First-principles data

Formula	Case	Method	Remark	Net s spin on the atom (in its PAW sphere) [electrons]	Net p spin on the atom (in its PAW sphere) [electrons]	Net d spin on the atom (in its PAW sphere) [electrons]
InGaZnO₄ with an amorphous structure	In atom (neighbours O at 2.01, 2.07, 2.09 and 2.17 Å; nearest metal Ga at 3.34 Å; 3.97 Å from the defect) at interstitial H (charge 0; as H on metal; nearest metals Zn at 1.8 Å, Zn at 2.7 Å, Ga at 3.0 Å, Ga at 3.3 Å and Ga at 3.3 Å)	r²SCAN	a learned potential made the glass; this form is never the stable one in HSE06	0.000	0.000	0.000